Crystal & System & Functional & Remark & Result \\
\hline
dried amorphous SiO2, with strained, exposed Si and 1.4 free OH per nm² & C atom (bonded to H, 2 C and Hf; one of 5 alike) of intact adsorbed HfCp(NMe2)3, coverage 0.69 per nm² & HSE06 ΔSCF on r²SCAN+rVV10 geometries & not checked against measurements; one small patch, and a learned potential made the glass; the surface is metastable, as it has a lower form; partly dissociated, with a bond stretched by over 18% & C 1s binding energy shift relative to C bonded to H, 2 C and Hf in gas-phase HfCp(NMe2)3 1.06 eV \\
bare NiSi(010), in the setting Pnma, whose b is the shortest axis & C atom (bonded to 3 H and C) of intact adsorbed acetic acid, coverage 0.89 per nm² & PBEsol ΔSCF on r²SCAN+rVV10 geometries & not checked against measurements; the thin slab distorts; the surface is metastable, as it has a lower form; at best metastable, as a reacted form is lower & C 1s XPS chemical shift vs. C bonded to 3 H and C in AcOH vapor with the adsorbate-free substrate's work function added -2.09 eV \\
Ru(0001) with one fcc-bound H atom per top-layer Ru atom & C atom (bonded to 3 H and N; one of 2 alike) of intact adsorbed 1,3-dimethylimidazol-2-ylidene, coverage 0.99 per nm² & r²SCAN ΔSCF on r²SCAN+rVV10 geometries & not checked against measurements; at best metastable, as a reacted form is lower; the hole is probably overscreened in this small cell & core-level C 1s binding-energy shift (relative to C bonded to 3 H and N in gaseous IMe, after adding the adsorbate-free surface's work function) -0.53 eV; final-state (screening) part of the C 1s shift (relative to C bonded to 3 H and N in gaseous IMe, after adding the adsorbate-free surface's work function) -2.02 eV \\
β-Si3N4(0001) slab terminated by 6.0 NH2 and 6.0 NH per square nanometer of surface & C atom (in C5H7O2, which has no bond to the surface; bonded to O and 2 C; one of 2 alike) of reacted acetylacetone (enol) (split into C5H7O2 (with no bond to the surface) and H (on N)), coverage 0.67 per nm² & HSE06 ΔSCF on r²SCAN+rVV10 geometries & not checked against measurements; other products may be lower & C 1s core-level shift relative to C bonded to O and 2 C in gas-phase Hacac (heavy-atom neighbors at 1.31, 1.38 and 1.49 Å) -2.39 eV \\